Computed values

amorphous InGaZnO4 of low density (5.53 g/cm³), O atom (bonded to 1 In and 2 Ga; 3.65 Å from the defect) at an O vacancy holding two H (charge +2; as one H on metal and a hydroxyl; the missing O was bonded to 1 Ga and 2 Zn; nearest metals Ga at 2.1 Å, Zn at 2.2 Å, Zn at 2.5 Å, Zn at 3.3 Å and Ga at 3.9 Å) by r²SCAN (remark: such values missed their lab check; a learned potential made the glass) -> quadrupole coupling C_Q of ¹⁷O 4.47 MHz, field-gradient asymmetry η 0.49